Computed values

Crystal; Space group; System; Functional; Average lattice thermal conductivity at 300 K from the Boltzmann transport equation with a machine-learned potential [W/mK]; Lattice thermal conductivity (LTC) along the highest-LTC direction, MLFF-based BTE, 300 K [W/mK]; MLIP-BTE phonon thermal conductivity at 300 K, minimised over all directions [W/mK]; MLIP-based Boltzmann-transport lattice thermal conductivity anisotropy (highest/lowest direction) at 300 K; Directionally averaged lattice thermal conductivity κL of the isotopically pure crystal at 300 K from the phonon BTE with an ML potential [W/mK]; Average phonon linewidth-to-frequency ratio at 300 K from the Boltzmann transport equation with a machine-learned interatomic potential [%]
Bi1 I1 La4 O4; P4/mmm, No. 123; temperature: 300; Boltzmann equation in PET-MAD, on a structure that the potential relaxed and DFT didn't; 4.23; 5.92; 0.86; 6.89; 4.24; 1.60